DFT (LDA) gives Sr3MgO in Pm-3m an electronic density of states near the Fermi level (within about 0.4 eV) of 0.727 states/eV per atom and a highest zone-center phonon frequency of the computed cell of 204.4 1/cm.
DFT (PBEsol) predicts that ScAlN2 in P4/mmm (+1.2% biaxial strain in the (001) plane) (remark: without LO-TO splitting) has a highest Γ-point phonon frequency of 639 1/cm.
DFT (r2SCAN) predicts that TiMoSiC3 in P3m1 has a ΔH_f of -0.03 eV atom⁻¹.
rVV10 gives rhombohedral YZnPS in R-3m, No. 166 a ΔH_f of -1.23 eV atom⁻¹.
PET-MAD-S 1.6 (machine-learned potential) gives HfNbW2C4 in Cmmm an atomic volume of 11.0 Å³ per atom.
DFT (r2SCAN) gives orthorhombic intermetallic TaCo2Al2 in Fmmm, No. 69 a theoretical band gap of 0.00 eV.
vdW-DF-C09 gives trigonal magnesium zinc oxide (MgZn7O8) in P3m1, No. 156 a theoretical minimum direct band gap of 1.179 eV.
r²SCAN+D4 gives α-sodium disulfide a theoretical band gap of 1.23 eV.
RS-DDH gives Ba2LaTaO6 in I4/m a theoretical band gap of 5.72 eV.
DFT (r2SCAN) gives ZrCo2P2 in P-3m1 an atomic volume of 13.9 Å³ per atom.
mBEEF predicts that Ba2Au2Sn in Immm (remark: doubtful: it includes the strain energy of another functional's geometry) has a ΔH_f of -0.84 eV atom⁻¹.
evGW0@r²SCAN gives TiSn3S6Se2 in R-3m a theoretical band gap of 1.23 eV.